Calculated properties

We ran HSE06 on Hf3Ni4Sb4 (P-43m) and found that its calculated band gap is 0.80 eV.
We ran HSE06 on La2PdAs2 (P63/mmc) and found that its calculated band gap is 0.00 eV.
Experiment gives CaF2 (Fm-3m) a cohesive energy of 1548 kJ/mol. Experiment gives CaF2 (fluorspar, Fm-3m) a density of 3.1 g/cm³ (approximate, natural mineral). We ran PBE on CaF2 (P63/mmc) and found that its density is 3.34 g/cm³, its energy above competing phases is 207 meV/atom and its cohesive energy is 5.12 eV/atom.
When LaCoH6 (R-3m) is calculated with HSE06, the calculated band gap is 3.18 eV.
We ran r2SCAN+rVV10 on PdNb2S5 (C2/m) and found that its density is 5.00 g/cm³, its energy above competing phases is 0 meV/atom, its cohesive energy is 5.22 eV/atom and its states at Fermi level is 0.24 per eV per atom.
We ran r2SCAN on LuCrB4 (Pbam) and found that its volume is 9.4 Å³ per atom.
When Mn8Al9Si7 (P4mm) (double counting: fixed, kelvin: 600) is calculated with PBEsol+DMFT at 600 K with a fixed double counting, paramagnetic, the paramagnet's gap by DMFT is 0.0 eV, the mass enhancement by DMFT is 1.4, the electronic heat capacity coefficient γ by DMFT, per formula unit is 43.8 mJ/(mol K²), the paramagnet's largest lasting local moment along one axis by DMFT is 0.3 μB and the largest instantaneous local moment along one axis by DMFT is 1.79 μB.
When Mn3Se2S (Cmcm) is calculated with r2SCAN, the magnetic moment is 0.00 μB per atom.
We ran r2SCAN+D4 on Li2Ag4(CO3)3 (P1) and found that its formation energy is -1.23 eV per atom.
When MgMnTe2 (Pna21) is calculated with r2SCAN+rVV10, the largest atomic moment is 4.36 μB, the magnetisation is 0.00 T and the lead of parallel spins over the best other order is -54 meV per magnetic atom.
We ran PBE on HfZrSiO6 (C2/c) and found that its density is 5.99 g/cm³, its energy above competing phases is 35 meV/atom and its cohesive energy is 7.19 eV/atom.
When Li2FeO3 (P-1) is calculated with PBEsol+DMFT at 600 K, the magnetic ions' share of the states at the poorer edge of that gap is 47 %.
We ran r2SCAN0 on theta-Al2O3 (C2/m) and found that its magnetic moment is 0.00 μB per atom.
When Mg2ScCr3O8 (C2) is calculated with r2SCAN+U, the volume is 10.7 Å³ per atom.
In experiments on TiCl3 (hexagonal), the density is 2.64 g/cm³ (298 K). When TiCl3 (R-3c) is calculated with rev-vdW-DF2, the density is 2.94 g/cm³, the energy above competing phases is 72 meV/atom and the states at Fermi level is 0.96 per eV per atom.
We ran PBE on TiPdAl (Cmcm) and found that its magnetic moment is 0.34 μB per atom.